Q: What does LAK give for HfTaNb (P4/nmm)?
A: The density of states within about 0.4 eV of the Fermi level is 1.321 states/eV per atom.